First-principles data

With PBEsol, we obtain for rhombohedral Co₂AgSi₄ (#166) an average volume per atom of 13.9 Å³ per atom. With MACE-MPA-0 (machine-learned potential), we obtain for trigonal LaHfPO₆ (#149) a lowest optical phonon frequency at Γ (imaginary shown as negative) of 94.55 1/cm. Calculations on rutile nickel(IV) oxide with MS0 yield an electronic density of states near the Fermi level (within about 0.2 eV) of 0.444 states/eV per atom and a largest atomic spin magnetic moment of 0.137 Bohr magnetons. Calculations on trigonal Sc₂MnRu₃ (#164) with PBEsol yield a total magnetic moment per atom of 0.37 Bohr magnetons per atom. Calculations on cubic methane (#217) with PET-OMAD-S+D3(BJ) (machine-learned potential) yield an enthalpy of formation of -0.26 eV atom⁻¹. With HSE06, we obtain for triclinic In₂GaBNP₃ (#1) a calculated E_gap of 0.78 eV. Calculations on monoclinic Sr₂CuF₈ (#12) with PBEsol yield an enthalpy of formation of -2.60 eV atom⁻¹. Calculations on monoclinic Ag₇AuIn₂Sb (#8) with r2SCAN+SOC (remark: doubtful: it includes the strain energy of another functional's geometry) yield an enthalpy of formation of -0.02 eV atom⁻¹. Calculations on hexagonal ordered Sn₀.₅Ge₀.₅ (#186) with MACE-MPA-0 (machine-learned potential) (remark: without LO-TO splitting) yield a maximum zone-center phonon frequency (no LO-TO splitting) of 190 1/cm. With r2SCAN, we obtain for RuCo2IrRh2Al6 (Pmm2) (Pmm2 order with 33% unlike pairs) an electronic density of states near the Fermi level (within about 0.4 eV) of 0.251 states/eV per atom. With HSE06, we obtain for Mg4Sc6HfZr (I4/mmm) (+2% biaxial strain in the (001) plane) a calculated E_gap of 0.00 eV. Calculations on orthorhombic PdCo₂B (#63) with PET-OMat-S (machine-learned potential) yield an enthalpy of formation of -0.12 eV atom⁻¹. Calculations on tetragonal NbZn₂Ge (#123) with optB88-vdW yield an average volume per atom of 15.6 Å³ per atom. With MACE-MPA-0 (machine-learned potential), we obtain for RbLiIrCl6 (P312) a G_Hill of 5.63 GPa, a Hill-averaged Young's modulus of 14.70 GPa, a C11 of 24.87 GPa, a C12 of 12.24 GPa, a C13 of 8.39 GPa and a C33 of 13.30 GPa. With PET-MAD-S 1.6 (machine-learned potential), we obtain for tetragonal Hf₂RhCu₃ (#99) a C44 of 53.80 GPa and a Poisson's ratio (Voigt–Reuss–Hill average) of 0.385. Calculations on tetragonal ZrVMoGa₄ (#119) with HSE06 yield an electronic density of states near the Fermi level (within about 0.2 eV) of 0.406 states/eV per atom. Calculations on monoclinic La₂Pd₂Au₃ (#12) with PBEsol yield an enthalpy of formation of -0.76 eV atom⁻¹. With r2SCAN, we obtain for cubic RhRu₇ (#225) an electronic density of states near the Fermi level (within about 0.2 eV) of 0.950 states/eV per atom. With LDA, we obtain for a nanosheet of Hf₃TeSeS₄ (remark: doubtful) an electron effective mass m* of 0.34 mₑ. With PBEsol, we obtain for monoclinic Ni₇PdAl₄ (#6) an electronic density of states near the Fermi level (within about 0.4 eV) of 0.592 states/eV per atom. Calculations on cubic UNi₄Al (#216) with HSE06 yield a calculated E_gap of 0.00 eV. With CHGNet 0.3.0 (machine-learned potential), we obtain for Rb3N (Pm-3m) a K0 of 7 GPa. Calculations on zircon gadolinium orthovanadate (-0.75% biaxial strain in the (100) plane) with PBEsol yield an electron effective mass m* of 1.02 mₑ. With r2SCAN, we obtain for monoclinic AgBi₂F₈ (#12) (at 15 GPa) a d_max from F to its first coordination shell of 2.758 Å and a ΔV/V0 of -14.06 %. Calculations on orthorhombic HfCoGa₂ (#63) (+2% biaxial strain in the (100) plane) with r2SCAN yield a cell length a of 3.916 Å, a b of 9.589 Å, a lattice constant c of 6.478 Å, a crystallographic density Dx of 10.29 g/cm3, a ⟨dNN⟩ of 2.503 Å and a minimum distance from Co to its nearest neighbors of 2.428 Å. With vdW-DF2, we obtain for orthorhombic MnFe₅Co₂ (#47) an average volume per atom of 12.2 Å³ per atom. With PET-OMat-S+D3(BJ) (machine-learned potential), we obtain for RuO4 (C2/c) (-2% biaxial strain in the (001) plane) an elastic strain energy of 1.285 meV per atom and a mean in-plane stress (negative in compression) of -0.726 GPa. With r2SCAN, we obtain for CaLa2TiP4 (P2/m) a crystallographic density Dx of 4.350 g/cm3, a ⟨dNN⟩ of 2.749 Å, a cell length a of 6.905 Å, a b of 4.054 Å, a lattice constant c of 7.074 Å and a lattice angle β of the conventional cell of 109.3 degrees. With PBEsol, we obtain for orthorhombic TiNb₂Ga₃ (#65) (on the lattice of TiV2Ga3) a calculated E_gap of 0.00 eV. With HSE06, we obtain for monoclinic Fe₇Ni (#10) a calculated E_gap of 0.00 eV. Calculations on rhombohedral Rb₂KCu₃Sb₂ (#166) with HSE06 yield a calculated direct band gap of 1.891 eV. Calculations on Er3GaO (Pm-3m) with PBEsol yield a total magnetic moment per atom of 1.44 Bohr magnetons per atom.